Task: estimate the DD-r²SCAN + one-dimensional multiphonon theory with HSE06 coupling result for a vanadium dopant on a Si site paired with a Si vacancy in 4H-SiC (on the hexagonal site of Si and the quasi-cubic site of Si, net spin 2 μB at charge -1 and 1 μB at charge -2) (remark: the spin is unsure; a lower electronic state was found; from an extrapolated curve; such values missed their lab check badly, and real capture can be far faster).
Answer: direct multiphonon capture cross-section at 300 K (electron capture at charge -1) 1.9e-19 cm²